First-principles data

Task: estimate the DFT-PBEsol result for the (100) face of Ag2TeI4 (space group I4/m) (16.0 Å thick film).
Answer: surface energy 0.22 J/m^2